{"formula": "a free-standing (0001) film of 6 cation layers cut from wurtzite (P63mc) ZnO", "case": "2×2 cell, with 3 × (NH2⁻ added on the positive face and H⁺ added on the negative face) per 36 Å² cell", "xc": "r2SCAN+rVV10", "remark": "not checked against measurements; the relaxation didn't fully converge", "d_avg(NH2–cation) for 2-fold coordination at the positive polar surface [Å]": 2.08, "Bader charge averaged over NH2 species bonded to 2 cations at the surface with positive bound charge [e]": -0.53, "average M–O_4c bond length on the positive polar face [Å]": 2.02, "average Bader charge on O atoms bonded to 4 cations at the positively polarized surface [e]": -1.23}
{"formula": "free-standing (110)-cut membrane of rutile-structured GeO2 (P42/mnm) comprising 4 cationic layers", "case": "2×1 cell, with 2 NH3 taken up on each face per 36 Å² cell", "xc": "r2SCAN+rVV10", "remark": "not checked against measurements", "average bond length of surface NH2 bridging 2 metal atoms [Å]": 1.96, "average Bader charge per surface NH2 group with 2 cation neighbors [e]": -0.48, "average bond length of 3-fold coordinated surface O [Å]": 1.89, "mean Bader charge qB of μ_3-O at the surface [e]": -1.31, "mean d(M–OH) for surface OH bonded to 1 cation [Å]": 1.86, "mean Bader charge qB of surface OH ligands bound to 1 metal centre [e]": -0.68}